Q: What does DFT (PBE) give for a 2H-Ge(0001) slab (film thickness: 13.2 Å, termination: H) (remark: doubtful: the gap is so narrow that the bands may be crossed or inverted)?
A: The calculated band gap is 0.14 eV.

Task: estimate the PBE0@PBE result for a 2D sheet of PbSnO₂ (space group P4/nmm, tetragonal) (1L).
Answer: calculated smallest direct gap 4.180 eV

Q: What does rev-vdW-DF2 give for a 2D sheet of GeSb₂Se₄ (space group R3m, rhombohedral) (2-layer) (remark: doubtful)?
A: The work function is 4.69 eV.

Q: What does DFT (PBEsol) give for ScTiN₂ (space group P3m1, trigonal)?
A: The density of states within about 0.4 eV of the Fermi level is 0.272 states/eV per atom.

Q: What does r2SCAN meta-GGA give for a PtPdSi₂(100) slab (space group Pmn2₁, orthorhombic) (slab thickness = 7.2 Å) (remark: doubtful: it includes the strain energy of another functional's geometry)?
A: The surface energy is 1.52 J/m2.

Task: estimate the rev-vdW-DF2 result for a 2D sheet of PbNiI₄ (space group C2/m, monoclinic) (2-layer).
Answer: electron affinity 5.32 eV

Task: estimate the DFT (PBEsol) result for the (110) surface of MoC (space group F-43m) (14.8 Å film).
Answer: work function 4.99 eV
Experiment gives MoC (phase not stated) a work function of 3.8 eV.

Task: estimate the PBE+D3(BJ) result for the (110) surface of CaHF (space group F-43m) (11.5 Å film).
Answer: electron affinity 0.63 eV

Task: estimate the r2SCAN meta-GGA result for a 2D sheet of W₂MoS₆.
Answer: lattice constant a 3.183 Å, lattice constant b 16.54 Å and height between the outermost atoms 3.115 Å

Task: estimate the DFT (PBEsol) result for a SnSi₃(112̄0) slab (space group P3m1, trigonal) (film thickness: 8.0 Å, termination: H).
Answer: electron affinity 3.29 eV

Q: What does DFT-LDA give for a Ga₂AlAs₃(010) slab (space group Imm2, orthorhombic) (slab thickness = 18.3 Å)?
A: The calculated smallest direct gap is 0.915 eV.

Task: estimate the rSCAN result for a zinc blende BP(110) slab (space group F4̄3m, cubic) (slab thickness = 20.9 Å).
Answer: electron affinity 5.14 eV

Q: What does DFT (PBE) give for a Ga₄AlAs₅(010) slab (space group Cm, monoclinic) (slab thickness = 8.2 Å)?
A: The surface energy is 0.58 J/m2.

Task: estimate the DFT (PBE) result for Pd₃Li (space group Pm3̄m, cubic).
Answer: density of states within about 0.4 eV of the Fermi level 0.850 states/eV per atom

Q: What does SevenNet-0 (machine-learned potential) give for a VTaC₂(110) slab (space group P4/mmm, tetragonal) (slab thickness = 8.7 Å)?
A: The surface energy is 1.33 J/m2.

Q: What does RPBE give for a CaMnSi(100) slab (space group P4/nmm, tetragonal) (slab thickness = 7.9 Å)?
A: The work function is 2.60 eV.

Task: estimate the DFT (PBEsol) result for Mg₈O₇N (space group I4/mmm, tetragonal) (large pair separation).
Answer: net spin moment of the cell 2 μB, largest spin moment on one atom 0.473 μB and interaction energy of the pair (negative for attraction) -0.299 eV

Q: What does DFT (PBE) give for Fe₃Ni₂₀B₆ (space group Fm3̄m, cubic)?
A: The largest spin moment on one atom is 3.134 μB.

Task: estimate the DFT (PBE) result for a rock salt ScN(001) slab (space group Fm3̄m, cubic) (slab thickness = 11.3 Å).
Answer: ionization potential 3.55 eV

Q: What does RPBE give for Ge_P in Al₅PAs₄ (space group R3m, rhombohedral) (substitution level 1/4) (remark: doubtful: it includes the strain energy of another functional's geometry)?
A: The substitution energy is 2.14 eV.

Q: What does DFT-LDA give for a 2D sheet of AlGaCl₆ (space group C2, monoclinic) (1L) (remark: doubtful)?
A: The electron effective mass is 1.20 m_e.

Task: estimate the DFT (PBEsol) result for rock salt ZnO.
Answer: mean electronic relative permittivity 5.417, long-wavelength refractive index (mean over directions) 2.327 and birefringence (extraordinary less ordinary index) 0.000
In the lab, ZnO (P63mc) shows an electronic permittivity of 3.73 and a refractive index of 2.02. In the lab, ZnO (zincite, P63mc) shows a size of the birefringence of 0.016 (at 589 nm, natural crystal, 99.63% ZnO).

Q: What does r²SCAN+rVV10 give for a SnGeSSe(112̄0) slab (space group R3m, rhombohedral) (slab thickness = 4.0 Å)?
A: The calculated smallest direct gap is 1.713 eV.

Task: estimate the PBE+D3(BJ) result for Cd_Ga in GaTe (space group P3̄m1, trigonal) (substitution level 1/18) (remark: doubtful: it includes the strain energy of another functional's geometry).
Answer: substitution energy -0.03 eV